Formula	System	Theory	Lowest cerium–carboxyl oxygen Wiberg bond order	Largest cerium–carboxyl oxygen Wiberg bond order	Lowest Wiberg bond order from Ce to the ligand's amine N	WBI_max(Ce–N_amine), ligand	Minimum Ce–water Wiberg bond order	max. WBI(Ce–OH2)
aqueous [Ce(C2H4NO2)3(H2O)3]	tricapped trigonal prismatic, doublet, ligand bound by 3 amine N and 3 carboxyl O; ligand, in any protonation state: glycinate	ωB97M-V/SMD//B3LYP-D4 with no outer waters	0.35	0.41	0.31	0.32	0.23	0.26